Calculations on RuO4 adsorbed on a full inhibitor layer of pyrrole (bound by pyrrole → C4H4N* + ½ H2; 4.0 per nm²) on clean Cu(111) (supercell area 1.48 nm², p<sub>gas</sub> = 10 Pa) with transition-state theory on rev-vdW-DF2//r2SCAN+rVV10 (remark: not checked against measurements; with estimated vibrations) yield a log₁₀ of the equilibrium fractional surface coverage of the undissociated molecule at 250 °C, reactions excluded of 0.0. With HSE06, we obtain for the F<sub>i</sub> defect in cubic BAs (F-43m) (lowest-energy state along the hop path) (remark: a rival form or path lies close; not checked against measurements) an elastic dipole P at charge -1, Fermi level at the valence band maximum, with P<sub>ij</sub> = P δ<sub>ij</sub> (positive for expansion of the host) of 9.4 eV. With r2SCAN+rVV10, we obtain for wurtzite GaN with Er on 16.7% of the cation sites (stress-free, one quasi-random Ga40Er8N48 cell, single domain) (remark: not checked against measurements) an elastic stiffness constant C<sub>11</sub> of 294 GPa, an elastic stiffness constant C<sub>12</sub> of 135 GPa, an elastic stiffness constant C<sub>13</sub> of 116 GPa, an elastic stiffness constant C<sub>33</sub> of 289 GPa and an elastic stiffness constant C<sub>44</sub> of 78 GPa. With RPBE//rev-vdW-DF2, we obtain for the decomposition of adsorbed MoO(NH<sub>3</sub>)Cl<sub>4</sub> to adsorbed MoOCl<sub>4</sub> and NH<sub>3</sub> over the Mo/N-terminated (001) surface of β-Mo<sub>2</sub>N (remark: only an estimate, as no saddle converged; further bonds break past the saddle) a forward barrier E<sub>a</sub>,fwd, referenced to the adsorbed reactant of 0.30 eV.